Relaxed structures from a DFT study of a Ga vacancy near the interface of Al2O3 on As-terminated In0.5Ga0.5As(001)

They can include metastable forms and reference structures, such as a clean host or a free molecule. Learned potentials proposed many of the starting structures, and made any amorphous part.

A periodic cell (Al116As112Ga47H8In48O162, net moment 1 μB), relaxed in HSE06:
493
Lattice="11.849 11.7451 0 -11.849 11.7451 0 -0.5169 -0.4714 31.2563" pbc="T T T"
As 4.16 4.746 0.197
As -10.927 12.5 0.238
As 0.931 12.504 0.231
As -3.86 13.819 0.212
As 4.158 16.553 0.237
As -3.764 7.769 0.277
As 7.936 13.835 0.252
As -3.697 19.531 0.29
As -1.222 4.866 0.386
H 5.247 5.796 0.372
As -1.085 16.735 0.434
H 5.287 17.559 0.399
As 0.657 6.517 0.479
As 3.477 9.373 0.641
As 0.74 18.451 0.569
As -8.455 9.391 0.673
As -2.268 9.709 0.658
As 9.634 9.739 0.681
In -0.008 14.566 1.538
In -0.08 2.784 1.556
In 5.806 8.747 1.562
In -6.1 8.777 1.564
Ga 2.664 11.498 1.611
In -6.068 14.725 1.633
Ga -9.2 11.535 1.65
In 5.7 14.726 1.654
Ga -3.323 11.78 1.756
Ga 8.545 11.779 1.78
Ga 2.624 5.736 1.892
Ga -2.871 5.957 1.861
In -0.159 8.621 1.869
Ga 2.646 17.571 1.945
Ga -2.799 17.755 1.882
In -0.116 20.553 2.05
As -7.687 13.109 2.967
As 4.126 13.079 3.01
As -4.514 4.452 3.097
As -1.731 13.173 3.086
As 10.089 13.18 3.138
As -4.42 16.189 3.092
As 4.2 7.202 3.173
As -4.621 10.209 3.222
As 7.261 10.195 3.219
As 1.413 4.124 3.276
As 1.398 10.134 3.287
As 1.451 15.907 3.29
As 4.174 19.052 3.255
As -1.715 7.303 3.501
As -10.467 10.422 3.516
As -1.67 19.089 3.551
In -0.247 11.636 4.642
In -6.196 11.738 4.646
In 5.663 11.687 4.644
Ga -9.001 14.435 4.645
Ga -3.12 14.606 4.569
Ga 8.663 14.631 4.556
In 5.751 5.737 4.672
Ga 2.804 8.635 4.674
Ga 2.86 14.488 4.677
In 5.699 17.509 4.697
Ga 2.76 20.508 4.745
In -0.15 5.636 4.752
Ga -3.2 8.77 4.761
Ga 8.685 8.813 4.795
In -0.098 17.418 4.775
In -0.167 0.349 5.013
As -1.824 4.217 6.149
As 4.186 4.198 6.12
As 1.454 7.154 6.148
As 4.131 10.158 6.128
As 1.434 13.037 6.115
As -4.485 13.118 6.073
As 7.336 13.105 6.078
As -4.551 7.233 6.162
As -1.785 10.191 6.184
As 10.097 10.277 6.181
As -1.792 16.001 6.159
As 4.185 15.966 6.166
As -4.535 18.991 6.159
As 1.463 18.958 6.194
As -7.677 10.21 6.256
In -0.15 2.398 7.161
Ga 2.777 5.633 7.577
Ga -3.156 5.736 7.602
In -0.169 8.642 7.586
In 5.694 8.674 7.624
Ga 2.769 11.58 7.628
Ga 8.662 11.626 7.635
As -9.165 11.668 7.619
Ga -3.141 11.659 7.602
In -6.076 14.516 7.602
In -0.153 14.524 7.581
In 5.776 14.508 7.633
Ga 2.806 17.449 7.613
Ga -3.161 17.508 7.605
In -0.191 20.449 7.587
In -6.077 8.679 7.702
As 1.345 4.019 8.825
As 4.111 7.133 9.04
As 10.091 13.083 9.012
As -4.505 4.266 9.09
As -1.765 7.172 9.07
As -10.363 10.094 9.136
As 1.411 10.102 9.088
As 7.302 10.143 9.084
As -4.443 10.15 9.098
As -7.64 12.963 9.113
As 4.154 13.049 9.095
As -1.757 13.082 9.066
As -4.519 16.017 9.09
As 1.417 16.004 9.069
As 4.169 18.899 9.085
As -1.78 18.97 9.086
In -0.185 5.543 10.395
In -0.202 -0.122 10.514
Ga -3.099 2.79 10.503
Ga 2.732 2.755 10.462
Ga 2.764 8.576 10.528
In -0.18 11.592 10.536
Ga 2.788 14.537 10.538
Ga -3.113 14.554 10.519
In -0.214 17.445 10.532
In 5.695 5.72 10.553
Ga -3.101 8.662 10.573
Ga 8.683 8.696 10.556
In -6.022 11.527 10.635
In 5.745 11.589 10.593
In 5.732 17.442 10.582
Ga 2.837 20.313 10.596
As 1.351 7.056 11.916
As -1.746 4.183 12.02
As 4.112 4.191 11.992
As -4.527 7.199 12.009
As -7.637 10.031 12.03
As 4.171 10.024 11.977
As -1.744 10.145 12.045
As 10.094 10.15 12.02
As -10.463 13.093 11.982
As -4.461 13.127 12.019
As 1.387 13.107 11.988
As 7.375 13.117 11.996
As -1.76 15.952 12.04
As -4.553 18.945 11.995
As 1.375 18.885 12.013
As 4.138 15.971 12.063
Ga -9.05 11.577 13.318
Ga 2.793 11.563 13.303
Ga -3.169 5.678 13.396
In -0.164 8.577 13.444
Ga -3.196 17.439 13.4
Ga 2.674 5.624 13.453
Ga -3.068 11.701 13.494
Ga 8.767 11.705 13.474
In -6.066 14.56 13.52
In 5.807 14.55 13.538
Ga 2.686 17.39 13.504
In -0.182 20.386 13.49
In -0.164 2.766 13.589
In -6.067 8.607 13.612
In 5.747 8.623 13.574
In -0.161 14.521 13.591
As -10.424 10.227 14.815
As 1.419 10.189 14.78
As -7.698 12.983 14.798
As 4.149 12.972 14.785
As -1.859 7.117 14.855
As 4.011 7.089 14.9
As -4.427 10.248 14.9
As 7.407 10.244 14.876
As -1.872 18.875 14.855
As 4.02 18.853 14.941
As -4.53 4.389 15.041
As -4.548 16.135 15.033
As -1.714 1.319 15.138
As 1.391 4.215 15.129
As -1.704 13.069 15.142
As 1.389 15.965 15.144
Ga -3.048 8.751 16.305
Ga 2.854 8.831 16.253
Ga 8.781 8.758 16.297
Ga -8.996 8.85 16.283
In -6.213 11.529 16.371
In 5.63 11.521 16.362
Ga 2.79 14.242 16.417
Ga -9.064 14.254 16.422
Ga -3.146 2.911 16.466
In -0.316 5.764 16.473
Ga -3.148 14.664 16.458
In -0.324 17.521 16.471
In 5.513 5.705 16.553
In -11.932 11.499 16.606
In -0.073 11.472 16.584
In 5.526 17.445 16.565
As -5.265 7.958 17.505
As 0.749 7.96 17.483
As 6.575 7.957 17.499
As 0.737 19.718 17.487
H -3.415 12.071 17.74
H 8.43 12.057 17.742
As 4.676 9.57 17.838
As -9.724 12.299 17.785
As 2.129 12.279 17.767
As -4.527 13.103 17.764
As 7.319 13.091 17.766
As 4.575 15.248 17.755
As -7.281 15.256 17.76
As -1.194 9.442 17.909
As -7.157 9.579 17.858
As -1.21 21.199 17.903
As -1.858 4.503 18.247
As -1.86 16.254 18.243
H 1.074 7.666 18.933
H 1.051 19.417 18.938
Al 3.013 3.957 19.445
Al 3.017 15.696 19.439
O -2.236 11.507 19.739
O 9.613 11.51 19.745
O 1.412 4.666 19.759
O -4.965 5.903 19.829
O 1.417 16.412 19.751
O -4.967 17.655 19.829
Al -0.164 3.752 19.869
Al -4.928 7.848 19.904
Al 6.916 7.852 19.901
Al -0.158 15.495 19.859
O -0.004 1.966 19.965
Al -3.21 5.715 19.976
O 0 13.708 19.952
Al -3.211 17.466 19.973
Al -10.283 12.798 20.077
Al 1.57 12.791 20.058
O -4.901 9.621 20.184
O 6.944 9.626 20.182
Al -4.38 13.491 20.191
Al 7.465 13.488 20.196
O -7.316 12.101 20.314
O 4.54 12.095 20.316
O -3.07 7.49 20.396
O -3.074 19.24 20.402
Al -1.446 1.058 20.507
O -2.719 2.338 20.529
Al -3.509 10.676 20.509
Al 8.342 10.675 20.513
Al -1.441 12.8 20.497
O -2.712 14.083 20.519
O 3.827 5.171 20.561
Al -6.212 10.827 20.626
Al 5.645 10.831 20.648
O 2.753 14.229 20.614
O 3.828 16.913 20.556
O -9.097 14.242 20.65
O -5.746 14.54 20.709
O 6.096 14.532 20.717
Al -7.344 13.712 20.759
Al 4.496 13.706 20.761
Al -6.369 5.754 20.876
Al 5.479 5.759 20.877
O -4.714 11.914 20.947
Al 2.136 5.844 21.048
O 7.141 11.913 20.964
Al 2.141 17.588 21.04
O -6.39 7.519 21.089
O 5.454 7.525 21.087
O -10.727 11.628 21.28
O 1.128 11.623 21.268
O 2.639 7.523 21.413
O 2.644 19.269 21.406
O -0.698 3.867 21.596
O -3.104 4.963 21.606
O 0.398 6.387 21.607
O -0.693 15.615 21.585
O -3.099 16.712 21.6
O 0.403 18.136 21.596
Al -2.011 8.25 21.661
Al -2.011 19.999 21.666
O -0.309 8.885 21.847
O -0.31 20.635 21.848
O -2.712 9.88 21.873
O 9.134 9.882 21.881
Al -2.513 3.328 22.021
Al -7.699 8.324 22.012
Al 4.145 8.326 22.015
O -7.108 10.042 22.015
O 4.745 10.043 22.029
Al -2.506 15.075 22.009
O -1.352 0.752 22.286
O -1.344 12.495 22.277
O -5.608 5.129 22.404
Al 1.084 7.853 22.392
Al -11.211 10.406 22.369
Al 0.645 10.401 22.359
O -5.601 16.879 22.401
Al 1.09 19.604 22.379
O 1.998 4.765 22.502
O -7.429 14.405 22.496
O 4.405 14.404 22.498
Al -5.664 15.078 22.459
Al 6.176 15.073 22.466
O 1.997 16.512 22.499
Al 0.198 4.985 22.635
O -4.047 14.304 22.643
Al 0.198 16.736 22.624
Al 2.72 3.199 22.735
O 7.795 14.304 22.657
Al 2.721 14.958 22.776
Al -3.928 5.894 22.922
Al -3.919 17.644 22.918
O -2.589 7.173 22.983
O -9.921 9.407 23.024
O 1.929 9.401 23.029
O -2.578 18.919 22.991
Al -2.116 10.853 23.219
Al 9.728 10.856 23.229
Al -0.431 1.856 23.333
O 1.245 2.434 23.301
Al -0.427 13.596 23.328
O 1.247 14.177 23.315
Al -7.057 10.984 23.579
Al 4.795 10.983 23.594
O -1.743 3.009 23.677
O -7.744 7.732 23.719
O 4.105 7.728 23.72
O -5.954 12.497 23.748
O -1.736 14.753 23.664
O -0.441 10.731 23.814
O 5.892 12.501 23.759
O -0.447 22.479 23.824
O -3.38 11.77 24.009
O 8.469 11.772 24.028
Al -4.374 13.232 24.009
Al 7.473 13.232 24.024
O 1.239 7.3 24.09
O -8.307 12.266 24.118
O 3.542 12.263 24.129
O 1.245 19.051 24.076
O -4.77 7.044 24.248
O -4.763 18.786 24.244
O -0.399 5.173 24.321
O -5.725 14.904 24.31
O 6.108 14.908 24.316
O -0.395 16.923 24.312
O -3.535 4.857 24.387
O -5.724 10.011 24.37
O 6.13 10.016 24.385
Al -7.208 13.692 24.434
Al 4.638 13.69 24.448
O -3.524 16.604 24.379
O -2.809 9.44 24.516
O 9.041 9.439 24.523
O 3.228 3.298 24.609
Al -3.052 7.718 24.622
Al -9.272 8.579 24.556
Al 2.579 8.572 24.561
O 3.223 15.049 24.625
Al -3.046 19.462 24.632
Al -6.467 7.189 24.797
Al 5.388 7.183 24.789
O -8.087 9.977 24.847
Al -1.889 4.298 24.902
O 3.764 9.97 24.856
Al -1.88 16.041 24.887
O -0.015 1.403 25.002
Al -4.143 10.452 24.952
Al 7.711 10.451 24.971
O -0.029 13.142 25.004
Al -5.178 4.646 25.103
Al -5.166 16.39 25.094
Al 1.536 2.393 25.203
Al 1.522 14.132 25.221
O 5.108 5.477 25.26
Al 0.822 6.088 25.325
O 5.099 17.23 25.27
Al 0.818 17.854 25.312
Al -11.98 11.47 25.401
Al -0.125 11.456 25.392
Al -8.827 11.454 25.672
Al 3.025 11.45 25.679
Al 3.596 4.611 25.804
O -3.945 13.417 25.796
O 7.892 13.422 25.815
Al 3.59 16.364 25.822
O 2.48 5.903 25.941
O -2.269 6.981 25.948
O 1.358 10.741 25.938
O -10.495 10.751 25.938
O 2.464 17.646 25.947
Al 5.319 9.844 26.002
Al -6.534 9.851 25.99
O -2.279 18.735 25.973
O 0.996 3.687 26.233
O -6.535 8.097 26.328
O 5.331 8.085 26.32
O 2.228 8.434 26.316
O 2.46 13.046 26.288
O -9.382 13.052 26.28
O -6.903 13.724 26.256
O 4.934 13.732 26.269
O 0.978 15.417 26.254
O 2.223 20.19 26.311
O -1.983 15.199 26.432
O -1.992 3.462 26.452
O -1.521 11.784 26.475
O 10.326 11.806 26.49
Al -2.333 1.679 26.615
O 7.111 10.244 26.606
O -4.743 10.253 26.587
Al -2.316 13.409 26.585
Al -5.287 14.091 26.745
O -5.019 15.854 26.743
Al 6.549 14.094 26.763
O 6.807 15.856 26.753
O 0.3 6.704 26.912
O -7.439 11.105 26.881
O 4.422 11.114 26.878
O 0.301 18.472 26.889
Al -1.261 7.548 27.238
O -0.699 9.245 27.263
Al 1.141 9.55 27.342
Al -1.251 19.292 27.259
O -0.707 21.001 27.275
Al 1.134 21.308 27.339
O 3.515 3.855 27.447
Al 2.155 6.981 27.475
Al -8.345 13.782 27.535
Al 3.489 13.79 27.545
O 3.497 15.609 27.464
Al 2.124 18.741 27.475
Al 1.112 3.661 27.971
Al -1.218 10.819 27.981
Al 10.627 10.832 27.994
Al 1.094 15.406 27.991
Al -6.669 7.623 28.064
Al 5.216 7.615 28.055
O 3.844 6.525 28.248
Al -4.161 10.016 28.249
Al -2.162 3.723 28.311
Al 7.693 10.022 28.271
O -2.467 13.675 28.35
Al -2.159 15.45 28.275
Al -5.081 16.594 28.345
O 3.806 18.278 28.255
O -2.479 1.948 28.381
Al -5.112 4.855 28.353
O -5.285 6.588 28.442
O 6.601 6.583 28.445
O -3.455 8.462 28.373
O 8.407 8.473 28.407
O -11.384 11.135 28.379
O 0.467 11.119 28.379
O -4.943 13.764 28.405
O 6.895 13.774 28.424
O 1.857 2.135 28.614
Al -7.101 11.216 28.646
Al 4.754 11.227 28.642
O 1.85 13.875 28.621
O -0.493 4.11 28.67
O 1.69 5.292 28.694
O 1.789 8.446 28.656
O -2.799 11.11 28.699
O 9.048 11.128 28.718
O -0.51 15.833 28.697
O 1.657 17.021 28.743
O 1.774 20.209 28.654
O -3.401 4.925 28.755
O -1.517 6.758 28.824
O -7.165 9.157 28.812
O 4.714 9.157 28.779
O -3.378 16.646 28.77
O -1.501 18.495 28.849
O -7.388 13.083 28.895
O 4.45 13.086 28.902
Al 3.624 4.889 28.968
O -5.304 11.166 29.001
O 6.547 11.18 29.015
Al 3.583 16.648 28.989
Al -3.42 6.864 29.101
Al -3.397 18.611 29.119
O 2.982 11.038 29.179
O -8.872 11.053 29.198
Al -3.842 12.549 29.182
Al 7.992 12.56 29.21
O -6.413 15.837 29.202
O 5.411 15.841 29.22
Al -0.085 5.741 29.326
Al 1.555 12.201 29.348
Al -10.299 12.213 29.356
Al -0.131 17.438 29.449
Al -8.813 9.294 29.604
Al 3.072 9.278 29.581
Al -6.164 14.096 29.68
Al 5.667 14.104 29.694
H -2.399 9.474 30.481
H -2.28 21.218 30.517

A periodic cell (Al116As112Ga47H8In48O162, charge -1, net moment 2 μB), relaxed in HSE06:
493
Lattice="11.849 11.7451 0 -11.849 11.7451 0 -0.5169 -0.4714 31.2563" pbc="T T T"
As 4.157 4.719 0.198
As -10.921 12.471 0.215
As 0.934 12.467 0.224
As -3.907 13.797 0.242
As 7.943 13.799 0.24
As 4.147 16.443 0.19
As -3.729 7.727 0.275
As -3.728 19.469 0.273
As -1.194 4.836 0.398
H 5.265 5.745 0.385
As -1.213 16.554 0.392
H 5.241 17.483 0.382
As 0.669 6.507 0.498
As 0.657 18.217 0.49
As -8.383 9.357 0.628
As 3.466 9.351 0.634
As 9.604 9.675 0.646
As -2.261 9.685 0.666
In -0.04 2.75 1.552
In -6.065 8.706 1.558
In 5.791 8.713 1.555
Ga -9.197 11.478 1.616
Ga 2.662 11.473 1.615
In -0.065 14.478 1.567
In -6.123 14.671 1.681
In 5.734 14.686 1.679
Ga -3.351 11.734 1.785
Ga 8.531 11.732 1.753
Ga 2.636 5.727 1.895
Ga -2.84 5.924 1.874
In -0.16 8.608 1.896
Ga 2.622 17.441 1.895
Ga -2.847 17.654 1.873
In -0.144 20.336 1.874
As -7.709 13.037 3.012
As 4.125 13.059 3.017
As -4.459 4.401 3.124
As -1.782 13.126 3.126
As 10.092 13.131 3.102
As -4.473 16.139 3.12
As 4.194 7.193 3.188
As -4.646 10.171 3.231
As 7.252 10.162 3.209
As 4.187 18.918 3.158
As 1.42 4.118 3.281
As 1.393 10.133 3.305
As 1.41 15.839 3.287
As 1.409 21.84 3.284
As -1.715 7.286 3.524
As -1.702 19.019 3.506
In 11.613 11.596 4.631
In 5.666 11.663 4.643
Ga -3.2 14.543 4.619
Ga 8.708 14.569 4.598
In 5.721 5.712 4.702
Ga 2.803 8.638 4.688
In -6.298 11.568 4.736
In -0.271 11.609 4.675
Ga -8.95 14.49 4.652
Ga 2.851 14.467 4.69
In 5.72 17.474 4.69
Ga 2.891 20.413 4.701
In -0.124 5.642 4.77
Ga 8.666 8.744 4.775
Ga -3.226 8.751 4.777
In -0.131 17.371 4.772
As -10.42 13.066 6.041
As 4.134 10.159 6.145
As 1.415 13.028 6.13
As -4.599 13.083 6.1
As 7.332 13.094 6.088
As 1.472 18.907 6.133
As -1.807 4.233 6.174
As 4.198 4.201 6.182
As 1.448 7.18 6.175
As -4.611 7.257 6.186
As -1.828 10.188 6.21
As 10.068 10.183 6.197
As -1.833 15.965 6.16
As 4.176 15.958 6.165
As -4.556 18.966 6.166
As -8.004 10.301 6.258
In -0.116 2.773 7.605
Ga 2.793 5.69 7.609
Ga -3.19 5.773 7.61
In -0.196 8.662 7.606
In 5.724 8.7 7.642
In -6.259 8.821 7.555
Ga 2.761 11.585 7.641
Ga -3.225 11.656 7.617
Ga 8.697 11.653 7.615
In -0.184 14.513 7.598
In 5.77 14.518 7.64
Ga -3.182 17.478 7.62
Ga 2.788 17.452 7.62
In -0.148 20.381 7.581
In -6.178 14.426 7.744
As -7.916 12.937 9.001
As -4.516 4.282 9.1
As 1.434 4.26 9.101
As -1.815 7.222 9.092
As 4.14 7.182 9.07
As 1.399 10.118 9.105
As -4.587 10.19 9.081
As 7.342 10.176 9.087
As -1.802 13.079 9.071
As 4.152 13.056 9.105
As 10.095 13.087 9.069
As -4.544 16.008 9.092
As 1.402 15.997 9.071
As 4.148 18.938 9.057
As -1.792 18.953 9.082
As 1.385 21.78 9.183
Ga -3.107 2.821 10.527
In -0.221 5.708 10.527
Ga 2.771 8.617 10.55
Ga -3.199 8.731 10.542
In -0.208 11.614 10.54
In -6.186 11.711 10.521
Ga -8.958 14.528 10.525
Ga 2.778 14.55 10.545
Ga -3.142 14.566 10.537
In -0.221 17.445 10.541
In -0.151 -0.099 10.56
In 5.713 5.735 10.573
Ga 8.712 8.714 10.562
In 5.762 11.61 10.597
In 5.706 17.491 10.558
Ga 2.799 20.327 10.594
As -4.555 7.227 12.009
As 1.359 7.166 12.009
As -7.649 10.074 11.99
As 4.184 10.06 11.995
As -1.789 10.172 12.037
As 10.101 10.177 12.044
As -4.507 13.136 12.011
As 1.376 13.119 11.994
As 7.375 13.143 12.018
As -10.435 13.158 12.003
As 1.361 18.882 12.033
As -4.538 18.977 12.007
As -1.76 4.222 12.054
As 4.137 4.278 12.086
As -1.771 15.961 12.053
As 4.133 15.999 12.057
Ga -9.057 11.589 13.31
Ga 2.791 11.594 13.315
Ga -3.193 5.719 13.406
Ga -3.192 17.461 13.414
Ga 2.676 5.688 13.508
In -0.196 8.664 13.488
Ga -3.107 11.732 13.48
Ga 8.772 11.731 13.493
In -6.052 14.59 13.544
In 5.799 14.585 13.539
Ga 2.681 17.402 13.518
In -0.178 20.402 13.505
In -0.153 2.795 13.598
In 5.754 8.646 13.586
In -6.102 8.657 13.582
In -0.168 14.537 13.599
As -10.42 10.244 14.83
As 1.419 10.246 14.821
As -7.703 13.003 14.798
As 4.148 13.003 14.797
As -1.874 7.152 14.87
As -4.445 10.267 14.899
As 7.413 10.265 14.893
As -1.872 18.896 14.874
As 4.017 18.879 14.946
As 4.012 7.148 14.952
As -1.705 1.349 15.148
As -4.539 4.417 15.052
As -1.721 13.089 15.142
As -4.539 16.165 15.06
As 1.389 4.251 15.154
As 1.386 15.976 15.158
Ga -3.063 8.784 16.312
Ga 8.788 8.781 16.318
Ga -9 8.865 16.299
Ga 2.845 8.88 16.302
In -6.224 11.549 16.369
In 5.635 11.55 16.366
Ga -9.059 14.275 16.423
Ga 2.789 14.264 16.431
Ga -3.142 2.939 16.461
In -0.322 5.798 16.479
Ga -3.146 14.683 16.465
In -0.321 17.538 16.482
In 5.516 5.73 16.57
In -11.928 11.516 16.612
In -0.088 11.521 16.606
In 5.519 17.47 16.57
As -5.271 7.979 17.516
As 0.736 7.995 17.505
As 6.576 7.984 17.517
As 0.738 19.733 17.507
H -3.418 12.08 17.733
H 8.436 12.082 17.731
As -9.72 12.322 17.79
As 2.125 12.311 17.791
As -4.527 13.115 17.761
As 7.326 13.117 17.758
As -7.271 15.267 17.77
As 4.577 15.261 17.772
As -1.207 9.478 17.919
As -7.156 9.603 17.877
As 4.696 9.614 17.878
As -1.204 21.219 17.924
As -1.855 4.519 18.25
As -1.855 16.261 18.253
H 1.05 7.694 18.956
H 1.049 19.428 18.958
Al 3.013 3.959 19.445
Al 3.012 15.705 19.446
O -2.248 11.518 19.747
O 9.6 11.518 19.746
O 1.413 4.669 19.759
O -4.964 5.906 19.833
O 1.413 16.414 19.759
O -4.963 17.651 19.832
Al -0.163 3.755 19.866
Al -4.929 7.85 19.908
Al 6.921 7.849 19.909
Al -0.163 15.5 19.868
O -0.003 1.968 19.969
Al -3.208 5.719 19.977
O -0.002 13.712 19.97
Al -3.208 17.463 19.978
Al -10.279 12.802 20.082
Al 1.57 12.8 20.083
O -4.903 9.62 20.196
O 6.947 9.618 20.198
Al -4.379 13.492 20.184
Al 7.471 13.492 20.182
O -7.33 12.108 20.32
O 4.516 12.109 20.32
O -3.071 7.492 20.403
O -3.071 19.237 20.403
Al -1.446 1.059 20.504
O -2.714 2.343 20.525
Al -3.518 10.68 20.517
Al 8.33 10.68 20.517
Al -1.446 12.805 20.505
O -2.715 14.088 20.527
O 3.827 5.171 20.566
Al -6.226 10.825 20.608
Al 5.619 10.824 20.602
O 3.827 16.917 20.566
O -9.099 14.251 20.666
O 2.749 14.253 20.67
O -5.741 14.543 20.712
O 6.11 14.544 20.709
Al -7.341 13.721 20.756
Al 4.509 13.722 20.753
Al -6.368 5.754 20.879
Al 5.482 5.753 20.878
O -4.727 11.917 20.94
O 7.119 11.917 20.935
Al 2.138 5.845 21.047
Al 2.137 17.591 21.048
O -6.392 7.519 21.091
O 5.457 7.517 21.09
O -10.723 11.629 21.282
O 1.127 11.628 21.284
O 2.638 7.526 21.407
O 2.638 19.271 21.407
O -0.696 3.871 21.594
O -3.099 4.965 21.606
O 0.399 6.389 21.604
O -0.696 15.615 21.596
O -3.099 16.71 21.607
O 0.399 18.134 21.605
Al -2.011 8.257 21.663
Al -2.011 20.002 21.662
O -0.309 8.89 21.848
O -0.309 20.635 21.848
O -2.712 9.886 21.878
O 9.137 9.887 21.878
Al -2.507 3.329 22.018
Al -7.703 8.326 22.008
Al 4.147 8.325 22.007
O -7.113 10.043 22.01
O 4.735 10.042 22.008
Al -2.508 15.074 22.02
O -1.349 0.75 22.283
O -1.349 12.495 22.283
O -5.6 5.131 22.406
Al 1.085 7.856 22.385
Al -11.206 10.403 22.367
Al 0.642 10.403 22.368
O -5.6 16.876 22.406
Al 1.085 19.601 22.386
O 1.998 4.767 22.503
O -7.424 14.405 22.497
O 4.427 14.406 22.495
Al -5.661 15.075 22.461
Al 6.189 15.075 22.46
O 1.999 16.512 22.502
Al 0.2 4.988 22.632
Al 0.201 16.732 22.634
Al 2.721 3.197 22.721
O -4.045 14.302 22.654
O 7.804 14.302 22.652
Al 2.721 14.94 22.713
Al -3.918 5.897 22.921
Al -3.919 17.642 22.922
O -2.577 7.175 22.986
O -9.922 9.402 23.028
O 1.928 9.402 23.028
O -2.578 18.92 22.986
Al -2.115 10.861 23.223
Al 9.734 10.861 23.222
Al -0.425 1.853 23.328
O 1.249 2.432 23.296
Al -0.425 13.598 23.328
O 1.248 14.178 23.294
Al -7.052 10.982 23.575
Al 4.797 10.982 23.572
O -1.736 3.006 23.673
O -7.744 7.726 23.712
O 4.106 7.726 23.713
O -1.737 14.751 23.675
O -0.443 10.732 23.821
O -5.952 12.495 23.755
O 5.897 12.494 23.752
O -0.442 22.478 23.82
O -3.378 11.773 24.019
O 8.47 11.773 24.017
Al -4.375 13.234 24.022
Al 7.473 13.234 24.021
O 1.242 7.3 24.082
O -8.305 12.262 24.112
O 3.543 12.261 24.11
O 1.241 19.045 24.083
O -4.761 7.045 24.238
O -4.762 18.79 24.24
O -0.396 5.174 24.318
O -5.725 14.899 24.313
O 6.126 14.898 24.312
O -0.396 16.918 24.319
O -3.525 4.858 24.385
O -5.719 10.009 24.367
O 6.129 10.008 24.365
Al -7.208 13.69 24.433
Al 4.64 13.689 24.43
O -3.525 16.603 24.386
O -2.805 9.441 24.518
O 9.044 9.442 24.518
O 3.229 3.296 24.605
Al -3.045 7.72 24.623
Al -9.267 8.572 24.554
Al 2.582 8.572 24.554
O 3.23 15.039 24.603
Al -3.045 19.465 24.623
Al -6.46 7.18 24.78
Al 5.388 7.18 24.781
O -8.082 9.97 24.843
O 3.767 9.971 24.842
Al -1.881 4.292 24.899
Al -1.882 16.036 24.901
O -0.01 1.398 24.997
Al -4.141 10.45 24.954
Al 7.707 10.451 24.952
O -0.007 13.143 24.995
Al -5.167 4.638 25.096
Al -5.168 16.383 25.098
Al 1.542 2.39 25.197
Al 1.544 14.136 25.194
O 5.109 5.476 25.257
Al 0.824 6.093 25.317
O 5.109 17.22 25.254
Al 0.825 17.836 25.318
Al -11.97 11.464 25.396
Al -0.121 11.465 25.396
Al -8.82 11.45 25.665
Al 3.028 11.45 25.663
Al 3.596 4.609 25.802
O -3.951 13.413 25.813
O 7.899 13.413 25.811
Al 3.596 16.353 25.798
O 2.479 5.9 25.936
O -10.486 10.741 25.931
O 1.362 10.741 25.932
O 2.481 17.646 25.935
O -2.27 6.986 25.956
Al -6.53 9.842 25.985
Al 5.318 9.843 25.984
O -2.268 18.731 25.954
O 0.997 3.679 26.23
O 0.999 15.426 26.227
O -6.522 8.084 26.309
O 5.325 8.086 26.31
O 2.233 8.435 26.309
O -9.381 13.047 26.274
O 2.469 13.047 26.272
O -6.906 13.725 26.257
O 4.944 13.722 26.254
O 2.233 20.18 26.308
O -1.983 3.452 26.447
O -1.984 15.198 26.449
O -1.513 11.8 26.483
O 10.335 11.798 26.482
Al -2.325 1.669 26.607
O -4.738 10.239 26.588
O 7.109 10.242 26.587
Al -2.326 13.415 26.61
O -5.029 15.848 26.745
O 6.822 15.848 26.744
Al -5.294 14.086 26.76
Al 6.556 14.087 26.758
O 0.304 6.712 26.899
O -7.425 11.112 26.865
O 4.42 11.109 26.867
O 0.305 18.453 26.902
Al -1.254 7.549 27.243
Al -1.253 19.294 27.241
O -0.698 9.25 27.264
Al 1.144 9.553 27.336
O -0.698 20.994 27.263
Al 1.145 21.298 27.336
O 3.509 3.855 27.446
O 3.512 15.597 27.442
Al 2.151 6.983 27.469
Al -8.347 13.78 27.531
Al 3.503 13.779 27.528
Al 2.155 18.728 27.468
Al 1.117 3.656 27.967
Al -6.638 7.614 28.045
Al 5.208 7.615 28.045
Al -1.214 10.825 27.986
Al 10.635 10.824 27.985
Al 1.118 15.4 27.965
O 3.836 6.524 28.244
Al 7.695 10.014 28.249
O 3.84 18.268 28.243
Al -2.151 3.707 28.307
Al -5.086 4.85 28.342
Al -4.152 10.013 28.251
Al -2.151 15.452 28.312
Al -5.089 16.593 28.343
O -2.471 1.934 28.372
O -5.254 6.583 28.425
O 6.59 6.581 28.424
O -3.438 8.463 28.384
O 8.406 8.462 28.38
O -11.374 11.122 28.367
O 0.475 11.123 28.37
O -2.471 13.679 28.375
O -4.947 13.77 28.423
O 6.901 13.77 28.421
O 1.86 2.127 28.607
O 1.788 8.448 28.648
Al -7.091 11.218 28.63
Al 4.757 11.218 28.632
O 1.859 13.871 28.606
O 1.789 20.191 28.647
O -0.486 4.098 28.671
O 1.686 5.289 28.696
O -2.796 11.115 28.703
O 9.052 11.115 28.701
O -0.485 15.845 28.668
O 1.691 17.033 28.691
O -3.38 4.913 28.753
O -1.499 6.751 28.829
O -7.136 9.157 28.768
O 4.711 9.156 28.774
O -3.382 16.66 28.751
O -1.501 18.497 28.827
O -7.389 13.081 28.89
O 4.46 13.08 28.888
Al 3.619 4.889 28.97
O -5.296 11.17 28.996
O 6.552 11.17 28.996
Al 3.622 16.63 28.965
Al -3.401 6.859 29.106
Al -3.405 18.603 29.101
O -8.862 11.037 29.169
O 2.987 11.038 29.178
Al -3.855 12.546 29.202
Al 7.994 12.547 29.198
O -6.42 15.839 29.205
O 5.431 15.841 29.202
Al -0.083 5.722 29.349
Al -10.288 12.2 29.343
Al 1.56 12.2 29.346
Al -0.077 17.47 29.337
Al -8.777 9.277 29.577
Al 3.069 9.277 29.58
Al -6.178 14.098 29.695
Al 5.669 14.1 29.693
H -2.376 9.449 30.492
H -2.367 21.171 30.468
